Simulation summary

Q: What does collision theory for hard spheres 5 Å across give for the gas-phase abstraction NbH3Cp2 + OH → NbH2Cp2 + H2O (remark: not checked against measurements; no saddle was found, and the real rate may be far lower)?
A: The log10 k_∞ at 100 °C (upper limit, k_∞ in cm³ molecule⁻¹ s⁻¹) is -9.3, the log10 k_∞ at 200 °C (upper limit, k_∞ in cm³ molecule⁻¹ s⁻¹) is -9.2, the log10 k_∞ at 300 °C (upper limit, k_∞ in cm³ molecule⁻¹ s⁻¹) is -9.2 and the log10 k_∞ at 400 °C (upper limit, k_∞ in cm³ molecule⁻¹ s⁻¹) is -9.1.

Task: estimate the collision-limit rate theory on PW6B95-D3(BJ)//ωB97X-D3(BJ) result for the gas-phase ligand-exchange reaction Ir(CH2CHCH2)(CO)3 + AlCl3 → IrCl(CO)3 + Al(CH2CHCH2)Cl2 (remark: not checked against measurements; no saddle was found, and the real rate may be far lower; one step's saddle wasn't found in DFT).
Answer: log10 k_∞ at 100 °C (upper limit, k_∞ in cm³ molecule⁻¹ s⁻¹) -17.6, log10 k_∞ at 200 °C (upper limit, k_∞ in cm³ molecule⁻¹ s⁻¹) -15.5, log10 k_∞ at 300 °C (upper limit, k_∞ in cm³ molecule⁻¹ s⁻¹) -14.1 and log10 k_∞ at 400 °C (upper limit, k_∞ in cm³ molecule⁻¹ s⁻¹) -13.2

Q: What does collision theory for hard spheres 5 Å across give for the gas-phase ligand exchange TaCl5 + AlH(CH3)2 → TaHCl4 + Al(CH3)2Cl (remark: not checked against measurements; no saddle was found, and the real rate may be far lower)?
A: The log10 k_∞ at 100 °C (upper limit, k_∞ in cm³ molecule⁻¹ s⁻¹) is -9.5, the log10 k_∞ at 200 °C (upper limit, k_∞ in cm³ molecule⁻¹ s⁻¹) is -9.5, the log10 k_∞ at 300 °C (upper limit, k_∞ in cm³ molecule⁻¹ s⁻¹) is -9.4 and the log10 k_∞ at 400 °C (upper limit, k_∞ in cm³ molecule⁻¹ s⁻¹) is -9.4.

Task: estimate the collision-limit rate theory on r2SCAN-D4//ωB97X-D3(BJ) result for the gas-phase ligand-exchange reaction HfCl4 + AlH3 → HfHCl3 + AlH2Cl (remark: not checked against measurements; no saddle was found, and the real rate may be far lower).
Answer: log10 k_∞ at 100 °C (upper limit, k_∞ in cm³ molecule⁻¹ s⁻¹) -13.3, log10 k_∞ at 200 °C (upper limit, k_∞ in cm³ molecule⁻¹ s⁻¹) -12.1, log10 k_∞ at 300 °C (upper limit, k_∞ in cm³ molecule⁻¹ s⁻¹) -11.4 and log10 k_∞ at 400 °C (upper limit, k_∞ in cm³ molecule⁻¹ s⁻¹) -10.8

Q: What does collision theory for hard spheres 5 Å across give for the gas-phase ligand-exchange reaction NiCl2 + Al(CH3)3 → Ni(CH3)Cl + Al(CH3)2Cl (remark: not checked against measurements; no saddle was found, and the real rate may be far lower; the pair may be trapped as a complex)?
A: The log10 k_∞ at 100 °C (upper limit, k_∞ in cm³ molecule⁻¹ s⁻¹) is -9.5, the log10 k_∞ at 200 °C (upper limit, k_∞ in cm³ molecule⁻¹ s⁻¹) is -9.4, the log10 k_∞ at 300 °C (upper limit, k_∞ in cm³ molecule⁻¹ s⁻¹) is -9.4 and the log10 k_∞ at 400 °C (upper limit, k_∞ in cm³ molecule⁻¹ s⁻¹) is -9.4.

Task: estimate the collision-limit rate theory on r2SCAN-D4//ωB97X-D3(BJ) result for the gas-phase ligand-exchange reaction HfF4 + AlH3 → HfHF3 + AlH2F (remark: not checked against measurements; no saddle was found, and the real rate may be far lower; the pair may be trapped as a complex).
Answer: log10 k_∞ at 100 °C (upper limit, k_∞ in cm³ molecule⁻¹ s⁻¹) -12.5, log10 k_∞ at 200 °C (upper limit, k_∞ in cm³ molecule⁻¹ s⁻¹) -11.5, log10 k_∞ at 300 °C (upper limit, k_∞ in cm³ molecule⁻¹ s⁻¹) -10.9 and log10 k_∞ at 400 °C (upper limit, k_∞ in cm³ molecule⁻¹ s⁻¹) -10.5

Task: estimate the collision-limit rate theory on CCSD(T)//ωB97X-D3(BJ) result for the gas-phase ligand-exchange reaction Zn(C2H5)2 + AlH3 → ZnH(C2H5) + AlH2(C2H5) (remark: not checked against measurements; no saddle was found, and the real rate may be far lower).
Answer: log10 k_∞ at 100 °C (upper limit, k_∞ in cm³ molecule⁻¹ s⁻¹) -9.4, log10 k_∞ at 200 °C (upper limit, k_∞ in cm³ molecule⁻¹ s⁻¹) -9.3, log10 k_∞ at 300 °C (upper limit, k_∞ in cm³ molecule⁻¹ s⁻¹) -9.3 and log10 k_∞ at 400 °C (upper limit, k_∞ in cm³ molecule⁻¹ s⁻¹) -9.2

Task: estimate the collision-limit rate theory on CCSD(T)//ωB97X-D3(BJ) result for the gas-phase ligand-exchange reaction TaI5 + Al(CH3)2Cl → TaClI4 + Al(CH3)2I (remark: not checked against measurements; no saddle was found, and the real rate may be far lower).
Answer: log10 k_∞ at 100 °C (upper limit, k_∞ in cm³ molecule⁻¹ s⁻¹) -9.9, log10 k_∞ at 200 °C (upper limit, k_∞ in cm³ molecule⁻¹ s⁻¹) -9.8, log10 k_∞ at 300 °C (upper limit, k_∞ in cm³ molecule⁻¹ s⁻¹) -9.7 and log10 k_∞ at 400 °C (upper limit, k_∞ in cm³ molecule⁻¹ s⁻¹) -9.6

Q: What does collision-limit rate theory on r2SCAN-D4//ωB97X-D3(BJ) give for the gas-phase reaction Ru(cyclo[CHCHCHCHN])(EtCp) + SiF(OSiH3)3 → Ru(EtCp)F + Si(OSiH3)3(cyclo[NCHCHCHCH]) (second reactant: a molecular model of a fluoride; surface modeled: silica) (remark: not checked against measurements; no saddle was found, and the real rate may be far lower)?
A: The log10 k_∞ at 100 °C (upper limit, k_∞ in cm³ molecule⁻¹ s⁻¹) is -39.2, the log10 k_∞ at 200 °C (upper limit, k_∞ in cm³ molecule⁻¹ s⁻¹) is -32.6, the log10 k_∞ at 300 °C (upper limit, k_∞ in cm³ molecule⁻¹ s⁻¹) is -28.3 and the log10 k_∞ at 400 °C (upper limit, k_∞ in cm³ molecule⁻¹ s⁻¹) is -25.3.

Task: estimate the collision-limit rate theory on r2SCAN-D4//ωB97X-D3(BJ) result for the gas-phase protolysis CuCl + (CH3)3CNH2 → Cu((CH3)3CNH) + HCl (remark: the same calculation in ωB97M-V missed its lab check on rates; no saddle was found, and the real rate may be far lower; the pair may be trapped as a complex).
Answer: log10 k_∞ at 100 °C (upper limit, k_∞ in cm³ molecule⁻¹ s⁻¹) -26.2, log10 k_∞ at 200 °C (upper limit, k_∞ in cm³ molecule⁻¹ s⁻¹) -22.7, log10 k_∞ at 300 °C (upper limit, k_∞ in cm³ molecule⁻¹ s⁻¹) -20.4 and log10 k_∞ at 400 °C (upper limit, k_∞ in cm³ molecule⁻¹ s⁻¹) -18.7

Q: What does collision-limit rate theory on CCSD(T)//ωB97X-D3(BJ) give for the protolytic ligand substitution of AlCl3(g) with HN(CH3)2(g) that produces Al(N(CH3)2)Cl2(g) and releases HCl(g) (remark: the same calculation in ωB97M-V missed its lab check on rates; no saddle was found, and the real rate may be far lower; the pair may be trapped as a complex)?
A: The log10 k_∞ at 100 °C (upper limit, k_∞ in cm³ molecule⁻¹ s⁻¹) is -17.3, the log10 k_∞ at 200 °C (upper limit, k_∞ in cm³ molecule⁻¹ s⁻¹) is -15.8, the log10 k_∞ at 300 °C (upper limit, k_∞ in cm³ molecule⁻¹ s⁻¹) is -14.8 and the log10 k_∞ at 400 °C (upper limit, k_∞ in cm³ molecule⁻¹ s⁻¹) is -14.1.

Task: estimate the collision-limit rate theory on CCSD(T)//ωB97X-D3(BJ) result for the gas-phase ligand-exchange reaction HfF4 + AlI3 → HfF3I + AlFI2 (remark: not checked against measurements; no saddle was found, and the real rate may be far lower; the pair may be trapped as a complex).
Answer: log10 k_∞ at 100 °C (upper limit, k_∞ in cm³ molecule⁻¹ s⁻¹) -9.8, log10 k_∞ at 200 °C (upper limit, k_∞ in cm³ molecule⁻¹ s⁻¹) -9.7, log10 k_∞ at 300 °C (upper limit, k_∞ in cm³ molecule⁻¹ s⁻¹) -9.7 and log10 k_∞ at 400 °C (upper limit, k_∞ in cm³ molecule⁻¹ s⁻¹) -9.7

Q: What does collision-limit rate theory on PW6B95-D3(BJ)//ωB97X-D3(BJ) give for the gas-phase ligand-exchange reaction HfF4 + AlCl3 → HfClF3 + AlCl2F (remark: not checked against measurements; no saddle was found, and the real rate may be far lower; the pair may be trapped as a complex)?
A: The log10 k_∞ at 100 °C (upper limit, k_∞ in cm³ molecule⁻¹ s⁻¹) is -9.6, the log10 k_∞ at 200 °C (upper limit, k_∞ in cm³ molecule⁻¹ s⁻¹) is -9.6, the log10 k_∞ at 300 °C (upper limit, k_∞ in cm³ molecule⁻¹ s⁻¹) is -9.6 and the log10 k_∞ at 400 °C (upper limit, k_∞ in cm³ molecule⁻¹ s⁻¹) is -9.5.

Q: What does collision-limit rate theory on CCSD(T)//ωB97X-D3(BJ) give for the gas-phase ligand-exchange reaction TiCl4 + AlI3 → TiCl3I + AlClI2 (remark: not checked against measurements; no saddle was found, and the real rate may be far lower)?
A: The log10 k_∞ at 100 °C (upper limit, k_∞ in cm³ molecule⁻¹ s⁻¹) is -9.7, the log10 k_∞ at 200 °C (upper limit, k_∞ in cm³ molecule⁻¹ s⁻¹) is -9.7, the log10 k_∞ at 300 °C (upper limit, k_∞ in cm³ molecule⁻¹ s⁻¹) is -9.6 and the log10 k_∞ at 400 °C (upper limit, k_∞ in cm³ molecule⁻¹ s⁻¹) is -9.6.

Task: estimate the collision-limit rate theory on ωB97M-V//ωB97X-D3(BJ) result for the gas-phase ligand exchange AlCl3 + SiH3N(CH3)2 → Al(N(CH3)2)Cl2 + SiH3Cl (remark: not checked against measurements; no saddle was found, and the real rate may be far lower; the pair may be trapped as a complex).
Answer: log10 k_∞ at 100 °C (upper limit, k_∞ in cm³ molecule⁻¹ s⁻¹) -11.6, log10 k_∞ at 200 °C (upper limit, k_∞ in cm³ molecule⁻¹ s⁻¹) -11.2, log10 k_∞ at 300 °C (upper limit, k_∞ in cm³ molecule⁻¹ s⁻¹) -11.0 and log10 k_∞ at 400 °C (upper limit, k_∞ in cm³ molecule⁻¹ s⁻¹) -10.8

Task: estimate the collision-limit rate theory on PBE0-D3(BJ)//ωB97X-D3(BJ) result for the gas-phase ligand exchange Ga(CH3)3 + AlH(CH3)2 → GaH(CH3)2 + Al(CH3)3 (remark: not checked against measurements; no saddle was found, and the real rate may be far lower).
Answer: log10 k_∞ at 100 °C (upper limit, k_∞ in cm³ molecule⁻¹ s⁻¹) -9.5, log10 k_∞ at 200 °C (upper limit, k_∞ in cm³ molecule⁻¹ s⁻¹) -9.4, log10 k_∞ at 300 °C (upper limit, k_∞ in cm³ molecule⁻¹ s⁻¹) -9.4 and log10 k_∞ at 400 °C (upper limit, k_∞ in cm³ molecule⁻¹ s⁻¹) -9.4

Q: What does collision-limit rate theory on PW6B95-D3(BJ)//ωB97X-D3(BJ) give for the gas-phase ligand-exchange reaction ScCl3 + AlI3 → ScCl2I + AlClI2 (remark: not checked against measurements; no saddle was found, and the real rate may be far lower; one step's saddle wasn't found in DFT; the pair may be trapped as a complex)?
A: The log10 k_∞ at 100 °C (upper limit, k_∞ in cm³ molecule⁻¹ s⁻¹) is -9.8, the log10 k_∞ at 200 °C (upper limit, k_∞ in cm³ molecule⁻¹ s⁻¹) is -9.7, the log10 k_∞ at 300 °C (upper limit, k_∞ in cm³ molecule⁻¹ s⁻¹) is -9.7 and the log10 k_∞ at 400 °C (upper limit, k_∞ in cm³ molecule⁻¹ s⁻¹) is -9.6.

Q: What does collision-limit rate theory on r2SCAN-D4//ωB97X-D3(BJ) give for the gas-phase protolysis RhCl3 + CH3OH → Rh(CH3O)Cl2 + HCl (remark: the same calculation in ωB97M-V missed its lab check on rates; no saddle was found, and the real rate may be far lower; a ground state's spin is unsure)?
A: The log10 k_∞ at 100 °C (upper limit, k_∞ in cm³ molecule⁻¹ s⁻¹) is -10.2, the log10 k_∞ at 200 °C (upper limit, k_∞ in cm³ molecule⁻¹ s⁻¹) is -10.2, the log10 k_∞ at 300 °C (upper limit, k_∞ in cm³ molecule⁻¹ s⁻¹) is -10.1 and the log10 k_∞ at 400 °C (upper limit, k_∞ in cm³ molecule⁻¹ s⁻¹) is -10.1.

Q: What does collision theory for hard spheres 5 Å across give for the gas-phase oxidative addition RhCp + CH3CH2I → Rh(C2H5)CpI (remark: not checked against measurements; no saddle was found, and the real rate may be far lower; needs a change of spin, so may be far slower; may be far slower at low pressure; backside and radical paths weren't searched)?
A: The upper limit of log10 of the reaction rate constant in cm³ per molecule per second (S = 0 pathway, 100 °C, P → ∞) is -9.6, the upper limit of log10 of the reaction rate constant in cm³ per molecule per second (S = 0 pathway, 200 °C, P → ∞) is -9.6, the upper limit of log10 of the reaction rate constant in cm³ per molecule per second (S = 0 pathway, 300 °C, P → ∞) is -9.5 and the upper limit of log10 of the reaction rate constant in cm³ per molecule per second (S = 0 pathway, 400 °C, P → ∞) is -9.5.

Q: What does collision-limit rate theory on CCSD(T)//ωB97X-D3(BJ) give for the gas-phase ligand-exchange reaction TiF4 + AlI3 → TiF3I + AlFI2 (remark: not checked against measurements; no saddle was found, and the real rate may be far lower)?
A: The log10 k_∞ at 100 °C (upper limit, k_∞ in cm³ molecule⁻¹ s⁻¹) is -9.7, the log10 k_∞ at 200 °C (upper limit, k_∞ in cm³ molecule⁻¹ s⁻¹) is -9.6, the log10 k_∞ at 300 °C (upper limit, k_∞ in cm³ molecule⁻¹ s⁻¹) is -9.6 and the log10 k_∞ at 400 °C (upper limit, k_∞ in cm³ molecule⁻¹ s⁻¹) is -9.5.

Task: estimate the collision theory for hard spheres 5 Å across result for the gas-phase ligand-exchange reaction InF3 + Al(C2H5)3 → In(C2H5)F2 + Al(C2H5)2F (remark: not checked against measurements; no saddle was found, and the real rate may be far lower; the pair may be trapped as a complex).
Answer: log10 k_∞ at 100 °C (upper limit, k_∞ in cm³ molecule⁻¹ s⁻¹) -9.6, log10 k_∞ at 200 °C (upper limit, k_∞ in cm³ molecule⁻¹ s⁻¹) -9.5, log10 k_∞ at 300 °C (upper limit, k_∞ in cm³ molecule⁻¹ s⁻¹) -9.5 and log10 k_∞ at 400 °C (upper limit, k_∞ in cm³ molecule⁻¹ s⁻¹) -9.4

Q: What does collision-limit rate theory on PW6B95-D3(BJ)//ωB97X-D3(BJ) give for the gas-phase protolysis SnCl2 + CH3OH → Sn(CH3O)Cl + HCl (remark: the same calculation in ωB97M-V missed its lab check on rates; no saddle was found, and the real rate may be far lower)?
A: The log10 k_∞ at 100 °C (upper limit, k_∞ in cm³ molecule⁻¹ s⁻¹) is -17.6, the log10 k_∞ at 200 °C (upper limit, k_∞ in cm³ molecule⁻¹ s⁻¹) is -16.0, the log10 k_∞ at 300 °C (upper limit, k_∞ in cm³ molecule⁻¹ s⁻¹) is -14.9 and the log10 k_∞ at 400 °C (upper limit, k_∞ in cm³ molecule⁻¹ s⁻¹) is -14.2.

Task: estimate the collision-limit rate theory on CCSD(T)//ωB97X-D3(BJ) result for the gas-phase proton-transfer reaction MoO2F2 + HCOOH → MoO2(HCOO)F + HF (remark: the same calculation in ωB97M-V missed its lab check on rates; no saddle was found, and the real rate may be far lower; a second search found a slower path, over a saddle).
Answer: log10 k_∞ at 100 °C (upper limit, k_∞ in cm³ molecule⁻¹ s⁻¹) -10.7, log10 k_∞ at 200 °C (upper limit, k_∞ in cm³ molecule⁻¹ s⁻¹) -10.7, log10 k_∞ at 300 °C (upper limit, k_∞ in cm³ molecule⁻¹ s⁻¹) -10.6 and log10 k_∞ at 400 °C (upper limit, k_∞ in cm³ molecule⁻¹ s⁻¹) -10.6

Task: estimate the collision theory for hard spheres 5 Å across result for the gas-phase insertion reaction of SiCl2 with WOCl4 giving WO(SiCl3)Cl3 (remark: not checked against measurements; no saddle was found, and the real rate may be far lower; may be far slower at low pressure).
Answer: log10 k_∞ at 100 °C (upper limit, k_∞ in cm³ molecule⁻¹ s⁻¹) -9.6, log10 k_∞ at 200 °C (upper limit, k_∞ in cm³ molecule⁻¹ s⁻¹) -9.5, log10 k_∞ at 300 °C (upper limit, k_∞ in cm³ molecule⁻¹ s⁻¹) -9.5 and log10 k_∞ at 400 °C (upper limit, k_∞ in cm³ molecule⁻¹ s⁻¹) -9.5